Crystal; Case; Functional; Remark; Result
amorphous InGaZnO4 cooled from the melt at 3 K/ps; "O atom (bonded to 3 In and 1 Zn; 3.22 Å from the defect) at interstitial H (charge +1; as a hydroxyl; nearest metals Ga at 2.5 Å, In at 2.7 Å, Ga at 2.9 Å, In at 3.1 Å and Zn at 3.1 Å)"; DFT (r2SCAN); "such values missed their lab check; a learned potential made the glass"; "¹⁷O quadrupolar coupling constant C_Q -1.47 MHz; η_Q 0.53"
V_In defect in the interface region of a-HfO2 on a-In2O3; within non-crystalline In2O3, 3.0 Å from interface no. 1; HISS; "one site in one model; the glass itself may hold the carrier; includes a wider rearrangement of the stack; the same calculation in HSE06 missed its lab check"; (-1/-3) charge transition level above the VBM of amorphous In2O3 2.65 eV